First-principles data

Q: What does CCSD(T)//ωB97X-D3(BJ) give for electron-induced dipolar dissociation (DD) of an isolated ZrH molecule into Zr⁺ and H⁻ (remark: not checked against measurements; a ground state's spin is unsure; an atom's spin-orbit lowering may be too small)?
A: The thermochemical threshold energy at 0 K is 8.26 eV.

Q: What does binary-encounter-Bethe (BEB) theory on Hartree-Fock orbitals with an ωB97M-V threshold give for gaseous Ir(MeCp)(C2H4)2 (name: bis(ethylene)(methylcyclopentadienyl)iridium) (remark: not checked against measurements; Hartree-Fock's electronic state may differ from DFT's)?
A: The peak total electron-impact ionization cross section is 30.0 Å² and the electron energy at the peak of the ionization cross section is 74 eV.

Q: What does HSE06 give for F on O's site next to N on O's site in InGaZnO4 in P2/m (Ga and Zn ordered in rows, charge +1, spin 1/2, on the O site with 2 Ga and 2 Zn at a mean 2.03 Å and the O site with 3 In and 1 Zn at a mean 2.12 Å, about Cs symmetry, nucleus: Zn with 4 O at 1.94 to 2.02 Å, 2.57 Å from the atom with the most spin)?
A: The quadrupole coupling eQVzz/h of ⁶⁷Zn is 8.76 MHz, the field-gradient asymmetry η is 0.64, the net spin on the atom (in its Voronoi cell) is 0.015 electrons, the net s spin on the atom (in its PAW sphere) is -0.003 electrons, the net p spin on the atom (in its PAW sphere) is -0.002 electrons and the net d spin on the atom (in its PAW sphere) is 0.014 electrons.

Task: estimate the transition-state theory on r2SCAN+rVV10 result for the reaction Ge-H* + WF6 → Ge-WF5* + HF (ligand exchange on a hydrogen-ended surface) on Ge(100)-(2×1), with one H on each dimer atom (1.28 nm² cell) (remark: not checked against measurements).
Answer: log10 of the rate constant of crossing the barrier in s⁻¹ (from the adsorbed state, 300 °C) -1.7 and log10 of the rate constant of crossing the barrier in s⁻¹ (from the adsorbed state, 400 °C) 0.4

Task: estimate the rev-vdW-DF2//r2SCAN+rVV10 result for a full inhibitor layer of 1,2-ethanedithiol (bound by ethanedithiol → C2H5S2* + ½ H2) on bare Ru(0001) (1.57 nm² cell, 3.2 molecules per nm²) (remark: r2SCAN+rVV10 missed its lab check on layers' densities and losses).
Answer: mean reaction energy per molecule -3.10 eV and reaction energy of putting back the most weakly held molecule -2.91 eV

Q: What does r2SCAN give for H interstitial defect in amorphous Ga2O3 (charge +1, H bonded to an O whose Ga neighbours lie at 1.87 and 1.98 Å, next O at 2.06 Å from the H) (remark: a learned potential made the glass; this method's wavenumbers just missed their lab check)?
A: The harmonic O-H stretch wavenumber is 3712 cm-1, the O-H bond length is 0.967 Å and the Bader charge of H is 0.60 e.

Task: estimate the r2SCAN+rVV10 result for a single Cu adatom on Ru(1 ML, pseudomorphic)/Mo(110) (remark: this method missed its lab check on metal adatoms; the added element's arrangement is assumed).
Answer: adsorption energy from the free atom (negative if bound) -3.654 eV

Task: estimate the PBEsol + Landauer transport result for grain-boundary N in fcc Cu (Σ13 symmetric tilt, plane (320), axis [001]) (interstitial solute, N/A = 1.45 nm⁻²) (remark: the same calculation in r2SCAN missed its lab check on pure metals' clean boundaries; may not be converged).
Answer: specific resistance added to the clean boundary's 0.231 fΩ m², specific resistance 0.347 fΩ m², mean electron reflection probability 28.8 % and Landauer conductance per area 0.8304 ×10¹⁵ S/m²

Q: What does r2SCAN+rVV10 give for tetragonal HfO2:In,Ta (P42/nmc, 3.12% In and 3.12% Ta relative to all cations) (0 GPa, Hf30InTaO64 quasirandom supercell, single configuration)?
A: The density is 10.468 g/cm³.

Q: What does RPBE//rev-vdW-DF2 give for the surface reaction SiF3N(CH3)2* → SiF2N(CH3)2* + F* on the Si-terminated IrSi(011) surface (axes b < a < c) (remark: the saddle is mainly another motion than the bond's breaking; the reactant is unbound in this method, so this means little)?
A: The activation barrier from the adsorbed reactant is 0.30 eV.

Q: What does r2SCAN+rVV10 give for MeSH adsorbed on bare Co(0001) (coverage 1.19 per nm², intact) (remark: at best metastable, as a reacted form is lower in r2SCAN+rVV10)?
A: The shortest bond from adsorbate S to surface Co is 2.20 Å, the largest change in S-H bond length on adsorption is 0.015 Å, the largest change in S-C bond length on adsorption is 0.011 Å and the largest change in C-H bond length on adsorption is 0.003 Å.

Task: estimate the ωB97M-V//r2SCAN+rVV10 result for the reaction O-H* + Hf(NMe2)4 → O-Hf(NMe2)3* + HNMe2 (Hf(NMe2)4 = tetrakis(dimethylamido)hafnium) at a full inhibitor layer of methoxytrimethylsilane (bound by SiMe3(OMe) + H* → SiC3H9* + CH4O; 2.5 per nm²), less one molecule per cell, on a-HfO2 (6.7 OH/nm²) (supercell area of 1.19 nm²) (remark: not checked against measurements; from a constrained structure, not a true saddle; one patch of a glass that a learned potential made).
Answer: transition-state energy (relative to the separated reactants) -1.36 eV and shift of the transition-state energy by the inhibitor (inhibited less uninhibited surface, each at its best site) 0.77 eV

Task: estimate the PBE0-D3(BJ) result for the gas-phase reaction Si(NMe2)2(OiPr)2 → Si(NMe2)(OiPr)2 + NMe2 (remark: not checked against measurements).
Answer: bond dissociation enthalpy at 298 K 407.6 kJ/mol and reaction entropy at 298 K and 1 bar 212 J/(mol K)

Task: estimate the PBEsol on r2SCAN geometries result for silver diffusing by the vacancy mechanism in Nb2N in #162 (substitutional on the Nb site, paired with a Nb vacancy, chemical potentials limited by the elemental phases or spontaneous vacancy formation, competing compounds neglected) (remark: the same calculation in r2SCAN missed its lab check; diffusion in real samples may be far faster).
Answer: activation energy of diffusion with equilibrium vacancies (Nb-rich) 6.23 eV and activation energy of diffusion with equilibrium vacancies (N-rich) 4.62 eV

Task: estimate the r2SCAN+rVV10 with PBEsol's Born charges and ε∞ result for anatase TiO2 with 5 Hf for Ti in 8 formula units (one quasi-random cell, stress-free, space group P2, the ideal anatase cell's axes a ≤ b, single domain at 0 K and fixed strain) (remark: this method missed its lab check).
Answer: lowest principal static permittivity 16.5, middle principal static permittivity 22.3 and highest principal static permittivity 23.8

Q: What does r2SCAN give for the asymmetric 60° grain boundary (0 -1 3)/(3 -2 3) in D023 Al3Zr (remark: not checked against measurements)?
A: The grain boundary energy is 1.11 J/m².